Simulation summary

At the PET-OMAD-S (machine-learned potential) level, IrRh3In4 (No. 229) shows a shear modulus (Hill average) of 33.08 GPa, a Young's modulus (Hill average) of 92.99 GPa, a highest zone-centre vibration of the computed cell of 206.4 cm⁻¹, an energy of mixing from RhIn and IrIn in the Pm-3m structure of -2.023 meV/atom and a Poisson's ratio (Hill average) of 0.406.
According to TASK, ordered Cd0.75Zn0.25Se (No. 38) (+3.6% shear deformation between [010] and [100]) has a theoretical band gap of 1.95 eV.
According to DFT-r2SCAN, beta-cristobalite silica (No. 122) (uniaxial strain ∥ [110]: -2%) has a lowest optical phonon at the zone centre (negative if imaginary) of 146.3 cm⁻¹ and a lattice thermal conductivity across the c axis at 300 K of 14.71 W/(m K). When unstrained SiO2 (phase not stated) is measured, the thermal conductivity is 6.21 W/(m K) (single crystal, in the basal plane, 300 K).
At the DFT-r2SCAN level, Th4N4BrCl3 (I4mm) shows a lattice constant a of 5.787 Å, a lattice constant c of 14.35 Å, a density of 8.086 g/cm³ and a mean distance to the nearest neighbour of 2.655 Å.
According to SCAN+rVV10, Tl2VF6 (No. 225) (uniaxial strain ∥ [111]: +0.8%) has a net magnetic moment of 0.11 μB per atom.
At the r²SCAN+SOC level, Mg2Pd (No. 139) shows a density of states within about 0.2 eV of the Fermi level of 0.351 states/eV per atom and a mean Fermi velocity of 9.030 10⁵ m/s.
According to DFT-PBEsol, ZnAlAsSe (No. 160) has a volume of 22.6 Å³ per atom.
At the WC level, MnGa4 (No. 229) (pressurized to 4 GPa) shows a net magnetic moment of 0.00 μB per atom.